According to PBEsol, cooperite (platinous sulfide) has an incompressibility of 149 GPa. At the MS0 level, orthorhombic Li4CuNI2 (Immm, #71) shows a ΔHf of -0.83 eV/atom.